Calculated properties

MoAl in P4/mmm was studied in r2SCAN, where its formation energy equals -0.08 eV/atom.

cubic Pb2MgTeO6 was studied in r2SCAN, where its mean electron effective mass equals 0.50 m_e.

Within an optimally tuned hybrid (PBE-based), CaCdSn2O6 in R3 is found to have a tuned share of exact exchange at short range of 24.7 % and a spread of the Wannier function that it's tuned on of 1.00 Å².

GaO in Pbca was studied in HSE06, where its calculated band gap equals 3.23 eV.

BiAsO4 (bismuth arsenate) in I41/a was studied in r2SCAN (remark: without LO-TO splitting), where its highest zone-center phonon frequency equals 808 cm-1.

Sn3NBr3 in P-6 was studied in r²SCAN+rVV10, where its density equals 4.62 g/cm³, its energy above competing phases equals 143 meV/atom and its cohesive energy equals 3.20 eV/atom.

TaNb3O10 in P1 was studied in r2SCAN, where its density equals 6.10 g/cm³, its energy above competing phases equals 1 meV/atom and its cohesive energy equals 6.91 eV/atom.

Within HSE06, KAlF4 (potassium tetrafluoroaluminate) in P21/c is found to have a calculated band gap of 9.59 eV.

Within r²SCAN, for the best-conducting or the mean polarisation, Th2Pd2In in P4/mbm is found to have an energy of the lowest plasmon for the best-conducting or the mean polarisation of 12.96 eV.

Within r2SCAN, LaCuAsI in P-3m1 (remark: without LO-TO splitting) is found to have a highest zone-center phonon frequency of 210 cm-1.

Within r2SCAN, BaAuGe in Fmm2 is found to have a plasma energy in r2SCAN of 2.35 eV, a resistivity at 300 K of a square wire 8 nm wide in r2SCAN of 84.0 μΩ cm, a phonon-limited resistivity at 77 K by Ziman's formula in r2SCAN of 24.57 μΩ cm, a rise of the phonon-limited resistivity with temperature at 300 K in r2SCAN of 0.34 % per K, a Drude lifetime of the electrons at 300 K in r2SCAN of 7.7 fs and a ratio of the highest to the lowest resistivity by direction of 6.31.

SrSb3 in Pm-3m was studied in r²SCAN+rVV10, where its density equals 6.58 g/cm³, its energy above competing phases equals 148 meV/atom, its cohesive energy equals 3.05 eV/atom and its states at Fermi level equals 0.42 per eV per atom.